crystal, space group, system, theory, remark, result
SrNi3Ga2, P6/mmm, -, r2SCAN meta-GGA, -, "r2SCAN electron-phonon resistivity at room temperature in the lowest-resistivity direction, including any SOC correction 5.42 micro-ohm cm"
Zn2SeS, "P-4m2, No. 115", -, "derived from AMSET without the carriers' screening of phonons (r²SCAN's bands fitted to HSE06's, with spin-orbit coupling), and from the phonons' Boltzmann equation (r²SCAN)", -, "ZT_max (p-type, T = 600 K, κ_ph scaled from 300 K) 0.075"
FeY6Si2S14, "P3, No. 143", -, r2SCAN meta-GGA, without scattering by spins, "phononic thermal conductivity κ_ph parallel to the crystallographic a axis at room temperature from the BTE at the r2SCAN level 0.93 W/m·K; phonon thermal conductivity along b at room temperature from r²SCAN Boltzmann transport calculations 0.93 W/m·K; lattice thermal conductivity along [001] at room temperature obtained by solving the BTE with r2SCAN force constants 1.23 W/m·K; average lattice thermal conductivity κ_L at room temperature without isotope scattering (Boltzmann transport equation, r2SCAN) 1.04 W/m·K; maximum directional lattice thermal conductivity at room temperature from the Boltzmann transport equation with r2SCAN 1.23 W/m·K"
Ta2Ba2O7, "Cmcm, No. 63", -, r2SCAN meta-GGA, -, ΔH_f -3.3 eV per atom
Ag2GeTe2Se, "Cmc21, No. 36", -, r2SCAN meta-GGA, -, density ρ 5.86 g/cm^3; signed distance to the hull of all other phases (positive above) 31 meV per atom; E_coh per atom 2.90 eV per atom
Zr8Mg, "Cmcm, No. 63", -, r2SCAN meta-GGA, -, density ρ 5.99 g/cm^3; signed distance to the hull of all other phases (positive above) 32 meV per atom; E_coh per atom 5.22 eV per atom; DOS(E_F) 0.70 per eV per atom
Mn2Pd5Zn, Pbam, (041) surface, r2SCAN meta-GGA, -, WF 4.6 eV
ZnLa2O4, "P42/ncm, No. 138", -, r2SCAN meta-GGA, -, density ρ 6.87 g/cm^3; signed distance to the hull of all other phases (positive above) 55 meV per atom; E_coh per atom 6.00 eV per atom
MoW3, "Fm-3m, No. 225", (211)-oriented surface, r2SCAN meta-GGA, -, γ_surf 3.6 J m-2
Ni6Sc12Si, "Im-3, No. 204", (111)-oriented surface, r2SCAN meta-GGA, -, γ_surf 1.4 J m-2
Si2ON2, Cmc21, (100) surface, r²SCAN+rVV10, -, γ_surf 2.9 J m-2
RbK2Ag3P2, R-3m, (0001) surface, r²SCAN+rVV10, -, E_vac − E_VBM 2.3 eV